First-principles data

Compound & Space group & Theory & Remark & Formation energy per atom [eV atom⁻¹] \\
\hline
Ca3GeAs & No. 221 & DFT (PBEsol) & - & -0.50 \\
CdHgZnTe3 & No. 156 & PET-OMAD-S (machine-learned potential) & - & -0.29 \\
Ba3ZrHf2O9 & P4/mmm & DFT (PBEsol) & doubtful & -3.41 \\
MoReS2Se2 & No. 156 & optB88-vdW & - & -0.55 \\